First-principles data

| Crystal | Space group | Case | Theory | EA [eV] |
|---|---|---|---|---|
| NbVO5 | Cm | (010) surface, 5.5 Å film | r2SCAN meta-GGA | 4.7 |